CuBC4N4 (P-43m), -2.4% biaxial strain in the (001) plane; r2SCAN+D4; E_strain 1.225 meV atom⁻¹; avg. in-plane stress (+ = tension) -0.518 GPa